Computed values

| Formula | Case | Method | Remark | Result |
|---|---|---|---|---|
| Hf(NEtMe)4 adsorbed on β-Si3N4(0001) with 6.0 OH and 6.0 NH per nm² | molecular adsorption, coverage 0.67 nm⁻² | HSE06-D3//r2SCAN+rVV10 | not checked against measurements; the surface is metastable, as it has a lower form; at best metastable, as a reacted form is lower in r2SCAN+rVV10 | adsorption energy E$_{ads}$ (negative = exothermic) -1.10 eV |
| interstitial O in a stack of amorphous HfO2 between Pt(111) electrodes | 2.9 Å inside the electrode from interface 1, 9.9×10¹³ per cm² | PBEsol | one site in one model; not checked against measurements | formation energy at the Fermi energy of the electrode, using the O$_2$ molecule as the chemical potential reference 1.14 eV |